Computed values

Within VASP (PBEsol with hybrid band edges), Al-doped 4H-SiC (10^17.2 cm⁻³) grown at 1200 °C with an anion share of 1 is found to have a log10 of the holes per cm³ of 15.38, an acceptor level of 0.354 eV and a supersaturation of -0.724 eV.